{"formula": "LaPt4Cu", "sg": "No. 187", "xc": "r2SCAN meta-GGA", "unscreened Drude ħω_p [eV]": 3.34, "smallest principal Drude plasma energy ħω_p [eV]": 3.01, "lowest plasmon frequency [eV]": 6.28, "plasmonic figure of merit −ε′/ε″ at 633 nm": 0.14, "opaque-surface solar absorptance α_sol [%]": 39, "visible transmittance T_vis at a film thickness of 10 nm [%]": 21}
{"formula": "CrFeSb", "sg": "F-43m", "xc": "r2SCAN meta-GGA", "unscreened Drude ħω_p [eV]": 3.87, "lowest plasmon frequency [eV]": 15.19, "opaque-surface solar absorptance α_sol [%]": 54, "visible transmittance T_vis at a film thickness of 10 nm [%]": 30, "avg. Im ε_inter for λ from 800 to 2500 nm": 15}
{"formula": "CaPd4As2", "sg": "No. 136", "xc": "r2SCAN meta-GGA", "unscreened Drude ħω_p [eV]": 3.65, "smallest principal Drude plasma energy ħω_p [eV]": 3.27, "lowest plasmon frequency [eV]": 12.24, "plasmonic figure of merit −ε′/ε″ at 633 nm": 0.46, "opaque-surface solar absorptance α_sol [%]": 38, "visible transmittance T_vis at a film thickness of 10 nm [%]": 35}
{"formula": "ZrTi2Ni9", "sg": "No. 160", "xc": "r2SCAN meta-GGA", "unscreened Drude ħω_p [eV]": 2.21, "smallest principal Drude plasma energy ħω_p [eV]": 2.09, "lowest plasmon frequency [eV]": 15.16, "opaque-surface solar absorptance α_sol [%]": 38, "visible transmittance T_vis at a film thickness of 10 nm [%]": 9, "width of the hyperbolic frequency range [eV]": 0.00}
{"formula": "LaNiRhSi2", "sg": "No. 119", "xc": "r2SCAN meta-GGA", "unscreened Drude ħω_p [eV]": 4.29, "smallest principal Drude plasma energy ħω_p [eV]": 3.77, "lowest plasmon frequency [eV]": 15.10, "opaque-surface solar absorptance α_sol [%]": 46, "visible transmittance T_vis at a film thickness of 10 nm [%]": 33, "width of the hyperbolic frequency range [eV]": 0.00}
{"formula": "Ba10Ge7O3", "sg": "No. 187", "xc": "r2SCAN meta-GGA", "unscreened Drude ħω_p [eV]": 0.86, "smallest principal Drude plasma energy ħω_p [eV]": 0.66, "lowest plasmon frequency [eV]": 9.02, "opaque-surface solar absorptance α_sol [%]": 67, "visible transmittance T_vis at a film thickness of 10 nm [%]": 45, "width of the hyperbolic frequency range [eV]": 0.17}
{"formula": "Au4Ga2Sn5", "sg": "No. 12", "xc": "r2SCAN meta-GGA", "unscreened Drude ħω_p [eV]": 6.84, "smallest principal Drude plasma energy ħω_p [eV]": 6.50, "lowest plasmon frequency [eV]": 11.85, "plasmonic figure of merit −ε′/ε″ at 633 nm": 1.4, "opaque-surface solar absorptance α_sol [%]": 17, "visible transmittance T_vis at a film thickness of 10 nm [%]": 17}
{"formula": "Sc4Ag2InGa", "sg": "No. 166", "xc": "r2SCAN meta-GGA", "unscreened Drude ħω_p [eV]": 3.05, "lowest plasmon frequency [eV]": 13.00, "opaque-surface solar absorptance α_sol [%]": 50, "visible transmittance T_vis at a film thickness of 10 nm [%]": 33, "width of the hyperbolic frequency range [eV]": 0.00, "avg. Im ε_inter for λ from 800 to 2500 nm": 26}